{"formula": "BaSrCd2Hg2", "sg": "Imm2", "xc": "HSE06 hybrid DFT", "remark": "doubtful: it includes the strain energy of another functional's geometry", "energy relative to the composition-weighted average of BaSrHg4 and BaSrCd4 in their F-43m forms [meV atom⁻¹]": -15.39}
{"formula": "BaSrCd3Hg", "sg": "R3m", "xc": "rMS-RPBEl", "remark": "doubtful: it includes the strain energy of another functional's geometry", "energy relative to the composition-weighted average of BaSrHg4 and BaSrCd4 in their F-43m forms [meV atom⁻¹]": -10.13}